formula, case, functional, remark, energy of the parent bulk crystal relative to the bulk monoclinic (P21/c) phase [meV per cation]
"polar o-HfO2 (101) (bulk Pmn2_1, free-standing slab, 4 cation layers)", "indexed on a 3.4 × 5.1 × 3.8 Å cell, bare, faces named by its polarization as cut", PBEsol on r2SCAN+rVV10 geometries, not checked against measurements, 115.1
"substrate-free Hf0.5Zr0.5O2 film with a thickness of 5 cation layers, cut parallel to the (111) plane of the polar Pca21 crystal", "polar axis c, Hf and Zr in alternate planes, with 2 × (F⁻ added on the positive face and O replaced by F on the negative face) per 45 Å² cell", one-shot HSE06 on r2SCAN+rVV10 orbitals and geometries, not checked against measurements, 66.1
"substrate-free ZrO2 film with a thickness of 3 cation layers, cut parallel to the (011) plane of the polar Pca21 crystal", "polar axis c, bare, faces named by its polarization as cut", r2SCAN+rVV10, not checked against measurements, 34.8